Simulation summary

| Formula | Symmetry | System | Functional | Remark | Change in relaxed work of separation per Cd atom (bulk-to-surface segregation energy, negative if embrittling) [eV] | Relative change in relaxed work of separation with respect to the pure crystal [%] |
|---|---|---|---|---|---|---|
| Ir | Fm-3m | (111) cleavage through a layer of substitutional Cd on Ir sites, Cd areal density 3.91 nm⁻², i.e. 1 per 4 in-plane primitive cells, uncharged cell, interlayer spacing 2.22 Å at the cut | DFT (r2SCAN) | this method missed its lab check | -1.49 | -18.5 |